Computed values

HSE06 on r2SCAN geometries gives an O atom (bonded to 4 In; 3.99 Å from the defect) at interstitial H (charge -1; as H on metal; nearest metals In at 1.8 Å, In at 1.9 Å, Zn at 2.6 Å, In at 3.2 Å and Zn at 3.5 Å) in In-Zn-O in the amorphous phase (In:Zn at. ratio 2:1) (remark: such values missed their lab check; a learned potential made the glass; usually not the lowest form at this charge) a ¹⁷O C_Q of -1.39 MHz. binary-encounter-Bethe (BEB) theory on Hartree-Fock orbitals with an ωB97M-V threshold predicts that gaseous InCl2 (name: indium dichloride) (remark: this method missed its lab check) has a total electron-impact ionization cross section at the peak of 10.1 Å². DFT (r2SCAN) predicts that Ge on Y's site next to Hf on Y's site in cubic Y2O3 in Ia-3 (in its lowest form at each charge) (remark: its two charges lie on unlike sites or axes; not checked against measurements) has an acceptor ionization energy (0/−) of 3.97 eV, a pressure coefficient of the energy separation from the VBM up to the (0/-1) level of 27 meV/GPa and a linear pressure coefficient of E_CBM − ε(0/-1) of 0 meV/GPa. hybrid DFT (HSE06) predicts that a pair made of a Sc dopant on an Al site and a Ca dopant on an Al site in wurtzite AlN in #186 (charge +1, spin 1, about Cs symmetry, nucleus: N with 4 Al at 1.86 to 1.91 Å, 2.79 Å from the atom with the most spin, mean of 2 alike) has a smallest-magnitude principal value of the ¹⁴N hyperfine tensor of 0.41 MHz, a principal component of A(¹⁴N) with the second-largest magnitude of 0.41 MHz, a largest-magnitude principal value of the ¹⁴N hyperfine tensor of 5.71 MHz and a core polarisation term of the ¹⁴N isotropic HFCC of -1.66 MHz. hybrid DFT (HSE06) predicts that Ni on Ti's site in rutile TiO2 in P42/mnm (net spin 1 μB at charge -1 and 2 μB at charge -2) (remark: depends on the cell's size) has a trap level Et − Ev (−/2−) of 0.82 eV and a trap depth Ec − Et (−/2−) of 2.60 eV. LAK on r2SCAN geometries gives a Ga atom (bonded to 4 O; 3.19 Å from the defect) at interstitial H (charge -1; as H on metal; nearest metals Ga at 1.5 Å, Ga at 2.5 Å, Ga at 2.8 Å, Ga at 3.0 Å and Ga at 3.1 Å) in amorphous Ga-Zn oxide (Ga:Zn = 2:1) (remark: such values missed their lab check; a learned potential made the glass; usually not the lowest form at this charge; the sign means little, as η is near 1) a ⁷¹Ga C_Q of 11.8 MHz. DFT (r2SCAN) gives diffusion of interstitial B in hexagonal MoP in #187 (B surrounded by 2 P and 2 Mo at the rate-determining saddle point for three-dimensional diffusion) a closest B-P contact of 1.88 Å, a closest B-Mo contact of 1.95 Å, a separation of the boron atom from the closest ideal B-neighboring molybdenum lattice site of 1.62 Å and a B hop length of 1.85 Å. DFT (r2SCAN) gives β-Ga2O3 (space group C2/m) doped with 6.3×10²⁰ cm⁻³ Lu substituting for 1.67% of the Ga (ordered array of neutral impurities, 6 nearest-neighbor O, pure host's r2SCAN lattice, spin-orbit coupling neglected) (remark: not checked against measurements) a ΔEV on doping (host-core aligned) of -0.008 eV, an unfolded spectral weight of the valence band maximum of 99 %, a Lu character of the VBM of 0.1 %, a shift of the conduction band minimum on doping, referenced to the host atomic cores of 0.056 eV, an unfolded weight at the conduction band edge Ec of 98 % and a proportion of the CBM wavefunction residing on Lu of 0.5 %. DFT (r2SCAN) gives an In atom (bonded to 5 O; 3.53 Å from the defect) at an O vacancy holding one H (charge +1; as H on metal; the missing O was bonded to 5 Zn; nearest metals Zn at 1.9 Å, Zn at 2.0 Å, Zn at 2.1 Å, Zn at 2.4 Å and Zn at 2.5 Å) in In-Zn-O in the amorphous phase (In:Zn at. ratio 1:2) (remark: such values missed their lab check, which had only other elements; a learned potential made the glass) a ¹¹⁵In NQCC (C_Q) of -111 MHz and an electric field gradient asymmetry parameter of 0.07. PBE0-D3(BJ)//ωB97X-D3(BJ) predicts that the gas-phase dissociative electron attachment e⁻ + Fe(dmbd)(CO)3 → Fe(dmbd)(CO)2⁻ + CO (dmbd: 2,3-dimethylbutadiene) (remark: not checked against measurements; the double hybrid and the other functionals disagree) has a 0 K thermochemical threshold energy of 0.25 eV. rev-vdW-DF2 gives an ordered monolayer of the carboxylic acid C13H26O2 (R-COOH → RCOO* + ½ H2, R = dodecyl) on adsorbate-free Re(0001) surface (5.08 molecules per square nanometre, with 1 in the computational cell) (remark: this kind of calculation missed its lab check) an adlayer thickness from the outermost atom of the uncoated surface to that of the adsorbates, disregarding hydrogen of 15.8 Å. BEEF-vdW on rescaled rev-vdW-DF2 geometries predicts that subsurface sulfur occupying an interstitial position in Pt(111) (most stable subsurface site within 2.15 Å of the surface, 2.1 S per nm²) (remark: the same calculation in rev-vdW-DF2 missed its lab check on pure metals) has a S incorporation energy referenced to gaseous H2S minus H2 (negative means exothermic) of 0.75 eV and an energy relative to adsorbed S of 2.54 eV. RPBE//rev-vdW-DF2 predicts that MoF5* on Si-terminated tetragonal MoSi2(112) with F* preadsorbed at 14.5 nm⁻² (slab cell with a surface area of 1.24 nm²) (remark: the same calculation in rev-vdW-DF2 missed its lab check on clean surfaces; the surface itself rearranges; the layer rearranges into a lower form than its reference; an adsorbed state may be short-lived; it may split as it lands; the layer has a lower arrangement that the search missed; may include a further rebuilding of the surface; it binds differently on the clean surface) has an adsorption energy relative to that on the clean surface (positive = destabilized) of 1.82 eV. RPBE//r2SCAN+rVV10 gives the removal of one surface atom as NH3(g) on rearranged form of bare β-Si3N4(0001), after adsorbing 5.3 H per nm² (1.50 nm² cell) (remark: not checked against measurements; a rebuilt layer, which a real surface needn't reach; an upper bound) a ΔE_removal at the most favorable site found, with any ligands drawn from the surface of 3.76 eV. LAK on r2SCAN geometries gives a Zn atom (neighbours O at 1.90, 2.00, 2.05 and 2.16 Å; nearest metal Zn at 2.78 Å; 5.09 Å from the defect) at an O vacancy holding one H (charge 0; as H on metal; the missing O was bonded to 1 Ga and 3 Zn; nearest metals Ga at 2.0 Å, Zn at 2.0 Å, Zn at 2.3 Å, Zn at 2.4 Å and Ga at 3.6 Å) in amorphous Ga-Zn oxide (Ga:Zn = 1:2) (remark: a learned potential made the glass; this form is never the stable one in HSE06) a s-orbital spin population in the atom's PAW sphere of 0.002 electrons, a p-orbital spin population in the atom's PAW sphere of 0.001 electrons and a d-projected spin population within the atomic PAW sphere of 0.001 electrons. DFT (r2SCAN) predicts that a pair made of a N interstitial and an Al dopant on a Ga site in wurtzite GaN in #186 (charge +1, Cs symmetry, local vibrational mode: the 3rd highest of 6) (remark: may lie within the host's longitudinal optical band) has a harmonic vibrational wavenumber of 760 cm-1. DD-PBE0 predicts that F on O's site in amorphous In-Ga-Zn oxide (In:Ga:Zn = 1:3:2) (at an O site originally bonded to Ga at 1.89 Å, Zn at 1.99 Å, Zn at 1.99 Å, Zn at 2.00 Å) (remark: a learned potential made the glass; not checked against measurements; one site in one model) has a Fermi level, counted upwards from the conduction band minimum, at which the ion takes two electrons and parts into a neutral O vacancy and a distant ion (charge +1) of 0.16 eV. r2SCAN+rVV10//rev-vdW-DF2 predicts that the reaction CH3OH* → CH3O* + H* on Ru(10-15) precovered with 1.8 PhEt per nm² (1.69 nm² cell, PhEt: ethylbenzene) (remark: the same calculation in rev-vdW-DF2 missed its lab check on clean surfaces' barriers) has an activation energy from the adsorbed reactant of 0.38 eV and a reverse barrier referenced to the products adsorbed separately of 1.56 eV. r2SCAN+rVV10 gives the reaction AsH2C(CH3)3(g) + CH3* → AsHC(CH3)3* + CH4(g) (exchange with a surface group; the molecule's H atom bonds to the surface group's C atom, and the rest of the molecule stays on the surface) at a surface Ga atom on otherwise clean GaP(110) (a neighbouring P bears H, 1.25 nm² cell) (remark: charges from the smooth valence density) an AIM charge of the reacting Ga atom in the transition structure of 0.97 e, an AIM charge of the reacting C atom in the transition structure of -0.43 e, an AIM charge of the reacting As atom in the transition structure of 0.32 e and an AIM charge of the reacting H atom in the transition structure of 0.14 e. HSE06 on r2SCAN geometries predicts that a Ga atom (bonded to 4 O; 3.84 Å from the defect) at an O vacancy holding one H (charge -1; as H on metal; the missing O was bonded to 4 Zn; nearest metals Zn at 1.8 Å, Zn at 1.9 Å, Zn at 2.1 Å, Zn at 2.1 Å and Ga at 3.5 Å) in amorphous In-Ga-Zn oxide (In:Ga:Zn = 5:1:6) (remark: such values missed their lab check; a learned potential made the glass; it may ionize in a larger cell; metals trap two of the electrons, and in HSE06 such forms are almost never as stable as charge +1) has a ⁷¹Ga C_Q of 7.8 MHz. RPBE on rescaled r2SCAN geometries predicts that a free-standing 0.8 nm thick (10-10) film of Pt2Al3 in P-3m1 (7 atomic layers, both faces Al-terminated, 300 K, current along [1-210]) (remark: not checked against measurements) has a conductance per unit width in the ballistic limit (Fermi energy shifted by -0.2 eV) of 3.27 G₀/nm, a conductance per unit width in the ballistic limit (Fermi energy shifted by -0.1 eV) of 3.04 G₀/nm, a conductance per unit width in the ballistic limit (Fermi energy shifted by +0.1 eV) of 3.79 G₀/nm and a conductance per unit width in the ballistic limit (Fermi energy shifted by +0.2 eV) of 5.03 G₀/nm. CCSD(T)//ωB97X-D3(BJ) gives the gas-phase protolysis Sn(NH2)2Cl2 + NH3 → Sn(NH2)3Cl + HCl a ΔrH(298 K) of 77.8 kJ/mol. hybrid DFT (HSE06) gives a pair made of a La dopant on a Hf site and a La dopant on a Hf site in monoclinic HfO2 in #14 (charge -1, spin 1/2, about C1 symmetry, nucleus: La with 7 O at 2.20 to 2.54 Å, part of the defect, 2.54 Å from the atom with the most spin) (remark: this charge is never the stable one) an integrated spin magnetization in the atom's Voronoi volume of 0.004 electrons, a s-orbital spin population in the atom's PAW sphere of 0.001 electrons, a p-orbital spin population in the atom's PAW sphere of 0.005 electrons and a d-orbital spin population in the atom's PAW sphere of -0.003 electrons. RPBE on rescaled r2SCAN geometries predicts that decohesion between adjacent (0001) planes in hexagonal Ti5Si3 in #193 (Mn5Si3-type structure, cut between atomic planes 1.28 Å apart, with Ti outermost on one side and Ti and Si on the other) (remark: not checked against measurements; may be of another magnetic state) has an ideal work of separation to form two surfaces relaxed with (1×1) periodicity of 3.65 J/m2, an unrelaxed cleavage energy (total for both faces) of 3.91 J/m2 and an ideal cleavage strength (rigid separation, estimated at the opening where the r2SCAN stress peaks) of 24.6 GPa. ωB97M-V//ωB97X-D3(BJ) predicts that the gas-phase abstraction Ru(cod)(CO)3 + OH → Ru(cyclo[CH2CH2CHCHCH2CHCHCH])(CO)3 + H2O (cod: 1,5-cyclooctadiene) (remark: this method missed its lab check on activation energies) has an enthalpy barrier at 298 K with respect to the free reactants on the doublet potential energy surface of -24.5 kJ/mol. r2SCAN+rVV10 gives the etch step (*Ge)(*Si)GeCl2 + HCl(g) → (*Ge)GeCl3 + *SiH (HCl breaking the Ge-Si back bond; once the site has reacted with 1 HCl) on (2×1) Si0.5Ge0.5(100) with one chlorine atom chemisorbed on each atom of the surface dimers (the Ge atom with initial neighbours Cl 2.17 Å, Cl 2.18 Å, Si 2.41 Å, Ge 2.45 Å, cleaving its 2.41 Å bond, 1.22 nm² slab cell) (remark: includes the strain of a crowded layer; one random arrangement of the alloy) a change in the slab's outward dipole per simulation cell on going from the unreacted surface to the saddle point of 0.05 e Å, a charge q on the reacting Si at the TS geometry by Hirshfeld partitioning of -0.04 e, a charge q on the reacting Ge at the TS geometry by Hirshfeld partitioning of 0.26 e, a charge q on the reacting Cl at the TS geometry by Hirshfeld partitioning of 0.00 e, a charge q on the reacting H at the TS geometry by Hirshfeld partitioning of 0.00 e and an outward dipole moment of the cell with the products adsorbed, relative to the unreacted surface of -0.01 e Å. DFT (r2SCAN) gives an In atom (bonded to 6 O; 4.00 Å from the defect) at an O vacancy holding one H (charge +1; as H on metal; the missing O was bonded to 3 In and 1 Zn; nearest metals In at 1.8 Å, Zn at 2.0 Å, In at 2.2 Å, Ga at 3.5 Å and Zn at 3.7 Å) in amorphous In-Ga-Zn-O (In:Ga:Zn = 2:1:2) (remark: such values missed their lab check, which had only other elements; a learned potential made the glass; includes a lasting rearrangement of the glass) a ¹¹⁵In NQCC (C_Q) of -218 MHz and an electric field gradient asymmetry parameter of 0.39. hybrid DFT (HSE06) predicts that V_O near the a-Y2O3/a-SiO2 interface (1.3 Å from interface 1 in a-Y2O3, coordinated by 4 Y) (remark: one site in one model; not converged with the cell's size; a lower structure may be missing; this method missed its lab check) has an effective correlation energy U for defect charge q = +1 of 0.47 eV. G0W0@ωB97X-D3(BJ)//ωB97X-D3(BJ) predicts that gaseous B(NHMe)3 (name: tris(methylamino)borane) (remark: not checked against measurements) has a binding energy of the occupied level numbered 11 from the HOMO, degenerate sets counted once of 21.7 eV, a binding energy of the occupied level numbered 12 from the HOMO, degenerate sets counted once of 21.9 eV, a binding energy of the occupied level numbered 13 from the HOMO, degenerate sets counted once of 26.8 eV and a binding energy of the occupied level numbered 14 from the HOMO, degenerate sets counted once of 27.8 eV. DFT-PBEsol predicts that Al-doped rutile TiO2 with 2 Al replacing Ti and 1 O vacancy per 8 formula units (lowest arrangement found, (101) film strained 50% of the way to the lattice of IrO2, space group P1) (remark: not checked against measurements; the film keeps a shear from its dopants' order) has an in-plane strain imposed via the basal lattice parameter (positive = tensile) of -0.83 % and an εin-plane imposed through lattice constant c (tensile strain positive) of 3.51 %. DFT (LDA) gives wurtzite GaN co-doped with Mg (12.5% of cation sites) and W (4.17% of cation sites) (cell and ions relaxed to zero stress, one Ga40Mg6W2N48 SQS cell, single ferroelectric domain) (remark: the same calculation in r2SCAN+rVV10 missed its lab check) a piezo coefficient d33 of 4.4 pm/V, a piezo coefficient d31 of -2.0 pm/V, a piezo coefficient d15 of -3.4 pm/V and a d33,f of a substrate-clamped film along the c axis of 3.15 pm/V. PBE0-D3(BJ)/SMD//B3LYP-D4 predicts that the HF-assisted hydrolysis of the B–F bond of [BF3-F]⁻ in aqueous solution (dissociative alternative pathway (not the lowest found), 3 added explicit waters, etchant concentration 1 M) (remark: this method missed its lab check; rough, as a constrained structure stands in for a saddle) has an overall free-energy barrier ΔG‡ (25 °C, largest climb from the reactants or any earlier minimum) of 151.8 kJ/mol.